Computed values

We ran r²SCAN+rVV10 on C5H5ClNO4Re [P21/c] and found that its ΔE_f is -0.58 eV per atom. We ran r2SCAN on Mn2Au5 [C2/m] and found that its density of states at the Fermi level with spin-orbit coupling is 0.25 per eV per atom. We ran r²SCAN + SOC on I4 O2 Rb2 U1 [C2/m] and found that its valence-band spin-splitting energy is 0.00 meV, its valence-band spin-splitting coefficient α is 0.00 eV Å, its CB spin splitting is 0.00 meV and its spin-splitting coefficient α for conduction electrons is 0.00 eV Å. We ran r2SCAN on LiLaP4O12 [C2/c] and found that its principal EFG component V_zz at the Li site is -0.101 ×10²¹ V/m², its asymmetry parameter of the electric field gradient at Li is 0.33, its Li NQCC (absolute value) is 0.098 MHz, its highest nuclear quadrupole resonance frequency of lithium is 0.050 MHz, its principal EFG component V_zz at the La site is -6.32 ×10²¹ V/m² and its asymmetry parameter of the electric field gradient at La is 0.35.